At the RPBE//r2SCAN+rVV10 level, the etch step (*Si)(*SiH)SiF2 + H2O2(g) → (*Si)SiF2(OH) + *SiH(OH) (H2O2 breaking the Si-Si chain bond; once the site has reacted with 1 HF) on hydrogen-terminated silicon (110) with one Si-H bond per top-layer atom (1.25 nm² surface cell) (remark: not checked against measurements) shows a reaction energy (from the separated reactants to the product) of -3.48 eV and a reaction energy (from the separated reactants to the product, at the best site found) of -3.55 eV.
According to rev-vdW-DF2, one I-for-Si substitution 3.0 Å deep in NiSi2(111) with Si termination (remark: a whole plane shifted sideways, so it may depend on the slab's size) has a height of I above the clean surface's top atoms of -2.69 Å, a displacement of I from the lattice site of 0.40 Å, a distance from I to the nearest Ni of 2.49 Å, a distance from I to the nearest Si of 2.88 Å, a Bader charge of I of -0.03 e and a largest displacement of a host atom of 1.21 Å.
At the HSE06-D3(BJ)//r2SCAN+rVV10 level, the reaction Hf(NMe2)4* → Hf vacancy + Hf(NMe2)4(g) at a top Hf atom (originally bonded to 5 F and 1 O) on F-covered amorphous HfO2 (6.7 F atoms/nm²) (1.19 nm² surface cell) (remark: not checked against measurements; a state may be metastable; one patch of a glass that a learned potential made; the surface is metastable, as it has a lower form) shows a desorption energy of the etch product of 3.76 eV.
According to dielectric-dependent range-separated hybrid r2SCAN, OH at the Se site of a free-standing CdI2-type (1T) SnSe2 monolayer (remark: a shallow level, mostly set by the cell's size; depends on the cell's size; such values missed their lab check) has a transition level above valence band (+1/0) of 1.61 eV, a transition level below conduction band (+1/0) of 0.75 eV and a transition level relative to the vacuum level (+1/0) of -5.44 eV.
At the ωB97X-D3(BJ) level, gaseous ZrCpF3⁻ (doublet, anion of: (cyclopentadienyl)trifluorozirconium) shows a lowest Hirshfeld spin population on one F atom of 0.02 and a highest Hirshfeld spin population on one F atom of 0.04.
According to HSE06 on r2SCAN geometries, an In atom (bonded to 5 O at 2.06 to 2.30 Å) in InGaZnO4 quenched into the amorphous state at 3 K ps⁻¹ (quenched, defect-free, sample ID 2) (remark: such values missed their lab check, which had only other elements; a learned potential made the glass) has a quadrupole coupling C_Q of ¹¹⁵In of -296 MHz.
At the r2SCAN meta-GGA level, lithium metatantalate (LiTaO3) (R3c, No. 161) (LiNbO3-type phase, under pure shear stress on (0001) along [2-1-10]) shows a strain normal to the plane (at 15.8% shear strain) of 2.2 % and a strain normal to the plane (at 17.5% shear strain) of 2.9 %.
At the r2SCAN+rVV10 level, the reaction Ru(acac)2(CO)2 → Ru(acac)2(CO)* + CO* (Ru(acac)2(CO)2 = bis(acetylacetonato)dicarbonylruthenium) at a full inhibitor layer of aniline (bound by aniline → C6H6N* + ½ H2; 1.9 per nm²) on clean Ru(0001) (1.57 nm² supercell) shows a Bader charge of the reacting C atom at the transition state of 0.67 e.
According to rev-vdW-DF2//r2SCAN+rVV10, the reaction Al* + F* + HNMe2(g) → Al(NMe2)* + HF(g) at a top Al atom (originally bonded to 3 O and 3 F) on fluorinated α-Al2O3(0001), θ(F) = 15.3 nm⁻² (1.37 nm² surface cell) (remark: not checked against measurements) has a reaction energy of the ligand's uptake of 1.97 eV.
At the r2SCAN+SOC level, Zr5AlSn3 (P6_3/mcm, No. 193) (structure optimized with r2SCAN) shows a ballistic conductance per area (across the (0001) plane) of 0.471 ×10¹⁵ S/m², a ballistic conductance per area (across the (10-10) plane) of 0.227 ×10¹⁵ S/m², a ballistic conductance per area (across the (11-20) plane) of 0.229 ×10¹⁵ S/m² and a ballistic conductance per area (across the (10-11) plane) of 0.409 ×10¹⁵ S/m².
At the B3LYP-D4/C-PCM level, the second intermediate in the aqueous cleavage of the Ta-N bond of TaO(OH)2-NHTaO(OH)2 (a cluster model of the oxidised surface of a nitride of Ta) by H2O2 (keeping its O-O bond) (3 further explicit waters, etchant at 1 mol/L, a path on which the metal first binds the new group; at this point: with the bond whole and a new group other than water on the metal) shows a Ta-N distance (bond to the leaving group) of 2.330 Å.
At the r2SCAN+rVV10//rev-vdW-DF2 level, NH2 adsorbed on Mo(110) already carrying 1.7 (CH3)3CN adsorbates per square nanometre (surface cell area 1.75 nm²) (remark: the same calculation in rev-vdW-DF2 missed its lab check on clean surfaces; the clean surface's cell may differ in width) shows a change in adsorption energy from the clean surface (positive if weaker) of -0.01 eV.
At the r2SCAN meta-GGA level, the P42/mnm phase of SnO2 containing 1.1×10²¹ niobium atoms per cm³ in place of 4.17% of its tin atoms (periodic charge-neutral doping, pristine r2SCAN lattice constants, SOC not included) (remark: not checked against measurements; dopant states pin the Fermi level, so the carrier count is an estimate) shows a dopant scattering potential for electrons (rms matrix element times cell volume, between states 0.65 Å⁻¹ apart and 1.50 eV from the band edge) of 61 eV Å³.
At the DFT-LDA level, rutile TiO2 with 2 Ti replaced by Sc and 1 oxygen vacancy in a supercell of 8 formula units (lowest arrangement found, (110) film clamped to the lattice of RuO2, space group Imm2, the ideal rutile cell's axes a ≤ b, single domain at 0 K and fixed strain) (remark: the same calculation in r2SCAN+rVV10 missed its lab check; for one orientation of the dopants; undoped rutile TiO2 comes out much too soft) shows a mean static permittivity of 32.7, a static permittivity normal to the film of 19.2, a static permittivity along a of 27.7, a static permittivity along b of 27.7 and a static permittivity along c of 42.9.
According to ωB97M-V/SMD//B3LYP-D4, the sixth transition state in the aqueous cleavage of the Si-N bond of Si(NH2)2F-NHSiH3 (a cluster model of silicon nitride) by NH2OH (by its O) (3 further explicit waters, etchant at 1 mol/L, associative path; at this point: H transfer) has a Si-N Wiberg bond order (bond to the leaving group) of 0.51, an intrinsic atomic orbital charge on the central Si of 1.79 e and an intrinsic atomic orbital charge on the leaving N of -1.04 e.
According to r2SCAN-D4//ωB97X-D3(BJ), the gas-phase dissociative ionization e⁻ + Sn(OH)(acac) → Sn(OH) + acac⁺ (rearranged) + 2 e⁻ (acac: acetylacetonato) (remark: not checked against measurements) has a thermochemical threshold energy at 0 K of 12.31 eV.